r²SCAN gives La<sub>2</sub>CrC<sub>2</sub> [P4<sub>2</sub>/mnm, No. 136] a Cr quadrupolar coupling constant C<sub>Q</sub> (absolute value) of 9.86 MHz and a highest pure quadrupole resonance frequency of chromium of 4.95 MHz.

r²SCAN + spin-orbit coupling gives Si(NH<sub>3</sub>)<sub>2</sub>F<sub>4</sub> [P2<sub>1</sub>/c, No. 14] a VB spin splitting of 0.00 meV, a spin-splitting parameter α of the valence band of 0.00 eV Å, a spin splitting of the conduction band of 0.00 meV and a spin-splitting coefficient α<sub>CB</sub> of 0.00 eV Å.

r²SCAN gives Mg<sub>5</sub>Pd [Pmma, No. 51] a N_4d(E<sub>F</sub>) of Pd in states/(eV·Pd atom) of 0.15.

r²SCAN gives RbNpNbO<sub>6</sub> [Imma, No. 74] a magnetic moment of 0.0 μB per atom.

HSE06 gives CuInI4 [I-4] a computed bandgap of 2.4 eV.

r²SCAN predicts that Mn<sub>2</sub>RhPd<sub>9</sub> [P4/mmm, No. 123] has a principal EFG component V<sub>zz</sub> at the Mn site of 0.07 ×10²¹ V/m², a Mn-site field-gradient asymmetry parameter of 0.00, a Mn quadrupolar coupling constant C<sub>Q</sub> (absolute value) of 0.527 MHz and a highest pure quadrupole resonance frequency of manganese of 0.158 MHz.

r²SCAN predicts that Ba5Sr2Mg [Pmc21] has a compression modulus of 10 GPa.

r²SCAN predicts that RbSO4F [P-1] has a compression modulus of 19 GPa.